Al3Ir3Mn2 [P4/mmm] by r2SCAN meta-GGA => shear modulus of elasticity 101 GPa, E 253 GPa
Au3Ni [P4/nmm] by r2SCAN meta-GGA => shear modulus of elasticity 24 GPa, E 69 GPa
Cs4BiCu6SbF22 [Pm] by r2SCAN+U => shear modulus of elasticity 17 GPa, E 44 GPa
CaSeO4 [Pbcn] by r2SCAN meta-GGA => shear modulus of elasticity 28 GPa, E 78 GPa
NiRh7S12 [P1] by r2SCAN meta-GGA => shear modulus of elasticity 78 GPa, E 199 GPa
CaFeNiO6Y [Pc] by r2SCAN+U => shear modulus of elasticity 84 GPa, E 217 GPa
ordered V3Sb0.5P0.5 [Pmna] by r2SCAN meta-GGA => shear modulus of elasticity 109 GPa, E 277 GPa
FeRu [R-3m] by r2SCAN meta-GGA => shear modulus of elasticity 100 GPa, E 261 GPa
Al6LiMnRh4 [P-3m1] by r2SCAN meta-GGA => shear modulus of elasticity 79 GPa, E 203 GPa
Al2MnNiRh [I4mm] by r2SCAN meta-GGA => shear modulus of elasticity 73 GPa, E 189 GPa
BiFeO6Sr2 [P21/m] by r2SCAN+U => shear modulus of elasticity 69 GPa, E 179 GPa
Mn6PtSi [P-6m2] by r2SCAN meta-GGA => shear modulus of elasticity 61 GPa, E 151 GPa